First-principles data

r2SCAN gives Cu2OsRe3S8 in I-42m, no. 121 an average volume per atom of 17 Å3/atom.
r²SCAN+rVV10 predicts that RhTiS3 in P-31m has an average volume per atom of 17 Å3/atom.
r2SCAN gives Y2GaN3 in Pnma an average volume per atom of 13 Å3/atom.
r2SCAN predicts that Ru2WO6 in P-42_1m, no. 113 (no spin) has an average volume per atom of 11 Å3/atom.